Simulation summary

Crystal & System & Method & Remark & Relative energy with respect to the ferroelectric Pca2_1 film [meV per formula unit] \\
\hline
P21/c-HfO$_{2}$ & epitaxial constraint: polar phase (111), biaxial strain +2%, orientation chosen by lowest energy for this phase & HSE06 on r²SCAN+rVV10 geometries & not checked against measurements & -2.8 \\
P21/c monoclinic phase of ZrO$_{2}$ with Y dopants at 6.25% of cation sites and charge-neutralizing O vacancies at 1.56% of sites & lattice-matched to the polar phase's (111) plane under +2% biaxial strain, own minimum-energy orientation, cation disorder from a single Zr$_{30}$Y$_{2}$O$_{63}$ SQS & r2SCAN meta-GGA & not checked against measurements & -3.5 \\